Calculated properties

Task: estimate the Stillinger-Weber (force field) result for Cd2SSe (P3m1).
Answer: average volume per atom 26.2 Å^3/atom

Q: What does MACE-MPA-0 (machine-learned potential) give for CoFe (R-3m)?
A: The enthalpy of formation is 0.05 eV/atom.